Computed values

formula & space group & method & log moment slope with log volume & hydrostatic bulk modulus [GPa] \\
\hline
Al2Y3Ge2 & Immm & r²SCAN & -3.45 & 78.5 \\
Sr4NiFe3O12 & Im-3m & r2SCAN+U & 0.59 & 150 \\
Ni7Sc2 & P63/mmc & r²SCAN & 2.21 & 170 \\
Ru3FeTi4 & Pmmm & r²SCAN & 6.65 & 209 \\